First-principles data

| Crystal | Case | Theory | Remark | Result |
|---|---|---|---|---|
| low-density non-crystalline InGaZnO4 (mass density 5.53 g/cm³) | O atom (neighbours Zn at 2.06 Å (which has 4 O), In at 2.09 Å (5 O), In at 2.12 Å (3 O), In at 2.17 Å (5 O); 2.53 Å from the defect) at an O vacancy holding one H (charge -1; as H on metal; the missing O was bonded to 1 In, 1 Ga and 1 Zn; nearest metals Ga at 1.8 Å, Zn at 1.9 Å, In at 2.6 Å, Ga at 2.8 Å and Ga at 3.4 Å) | DFT-r2SCAN | such values missed their lab check; a learned potential made the glass; metals trap two of the electrons, and in HSE06 such forms are almost never as stable as charge +1; the sign means little, as η is near 1 | ¹⁷O C_Q 2.02 MHz; asymmetry parameter η of the electric field gradient tensor 0.99 |
| amorphous InGaZnO_x (In/Ga/Zn molar ratio 2/1/1) | O atom (bonded to 3 In and 1 Zn; to 3 In without the defect; 3.72 Å from the defect) at an O vacancy holding one H (charge +1; as H on metal; the missing O was bonded to 1 In, 1 Ga and 2 Zn; nearest metals In at 1.9 Å, Zn at 2.0 Å, Zn at 2.1 Å, Ga at 2.2 Å and Ga at 3.6 Å) | HSE06 on r2SCAN geometries | such values missed their lab check; a learned potential made the glass | ¹⁷O C_Q 4.31 MHz |
| amorphous InGaZnO_x (In/Ga/Zn molar ratio 4/2/3) | O atom (bonded to 2 In and 1 Ga; 4.00 Å from the defect) at an O vacancy (charge +2; the missing O was bonded to 2 In, 1 Ga and 1 Zn; nearest metals Zn at 2.0 Å, In at 2.3 Å, In at 2.4 Å, Ga at 2.5 Å and Ga at 2.7 Å) | LAK on r2SCAN geometries | such values missed their lab check; a learned potential made the glass | ¹⁷O C_Q 6.03 MHz |
| Ga-Zn-O in the amorphous phase (Ga:Zn at. ratio 1:1) | O atom (bonded to 4 Zn at 1.93 to 2.01 Å), defect-free, quenched sample 2 | HSE06 on r2SCAN geometries | such values missed their lab check; a learned potential made the glass | ¹⁷O C_Q 1.78 MHz |